With LAK on r²SCAN geometries, we obtain for an O atom (bonded to 1 In, 2 Ga and 1 Zn; 3.14 Å from the defect) at interstitial H (charge -1; as a hydroxyl; nearest metals Zn at 2.4 Å, Ga at 2.7 Å, In at 2.8 Å, In at 2.9 Å and Zn at 3.3 Å) in InGaZnO<sub>4</sub> in the amorphous phase (remark: such values missed their lab check; a learned potential made the glass; metals trap two of the electrons, and in HSE06 such forms are almost never as stable as charge +1; includes a lasting rearrangement of the glass) a C_Q(¹⁷O) of -2.44 MHz.